Simulation summary

With r²SCAN, we obtain for Y4SeS3Cl4 in Fmm2, orthorhombic (remark: doubtful: it includes the strain energy of another functional's geometry) an energy of mixing from YSCl and YSeCl in the Pmmn structure of 3.535 meV/atom.